Simulation summary

Al1 In3 N4 (#215) was studied in r2SCAN, where its unit cell dimension a equals 4.837 Å.